Computed values

Q: What does transition-state theory on r2SCAN+rVV10 give for tricarbonyl(trimethylenemethane)ruthenium adsorbed on a full inhibitor layer of (3-aminopropyl)triethoxysilane (bound by APTES → SiC9H22NO3* + ½ H2; 1.3 per nm²), less one molecule per cell, on clean ruthenium (0001) surface (1.57 nm² cell) (remark: not checked against measurements; with estimated vibrations)?
A: The Arrhenius activation energy of molecular desorption (250 °C) is 1.16 eV, the log10 of the prefactor of molecular desorption in s⁻¹ (250 °C) is 18.2, the log10 of the rate constant of molecular desorption in s⁻¹ (150 °C) is 4.3, the log10 of the rate constant of molecular desorption in s⁻¹ (250 °C) is 7.0 and the log10 of the rate constant of molecular desorption in s⁻¹ (350 °C) is 8.8.